Computed values

| Compound | Space group | Case | Functional | Distance from the O atom to its nearest neighbour, Al (charge 0) [Å] | Distance from the O atom to its nearest neighbour, Al (charge -2) [Å] |
|---|---|---|---|---|---|
| InAl3As4 | P-43m | interstitial O, an ordered alloy | r2SCAN meta-GGA | 1.70 | 1.86 |